Simulation summary

| Compound | Space group | Case | Theory | Remark | Result |
|---|---|---|---|---|---|
| beta-Ga$_{2}$O$_{3}$ | C2/m, monoclinic | substitutional chlorine on the oxygen site next to substitutional calcium on the gallium site, charge state 0, Ga site with 6 O neighbours at 1.94–2.07 Å and O site with 3 Ga neighbours at 1.84–1.94 Å | r2SCAN | - | QTAIM charge of a single O atom 3.4 Å away from the defect centre -1.32 e; QTAIM charge of a single Ga atom 3.7 Å away from the defect centre 1.91 e; mean Bader charge per atom for 2 O atoms lying 3.8 Å from the defect center -1.29 e; mean Bader charge per atom for 2 O atoms lying 3.9 Å from the defect center -1.30 e |
| amorphous In-Ga-Zn-O (In:Ga:Zn = 3:2:1) | - | O atom (of a hydroxyl; neighbours In at 2.26 Å (which has 6 O), In at 2.28 Å (7 O), In at 2.39 Å (6 O), In at 2.54 Å (6 O); H at 0.981 Å; 0.98 Å from the defect) at interstitial H (charge +1; as a hydroxyl; nearest metals In at 2.6 Å, In at 2.7 Å, In at 2.7 Å, Ga at 2.8 Å and In at 3.0 Å) | LAK ΔSCF on r²SCAN geometries | a learned potential made the glass; without the cell's charged background, about 0.2 eV higher per unit of positive charge | oxygen 1s core-level binding energy minus its mean value in the film without defects 1.34 eV |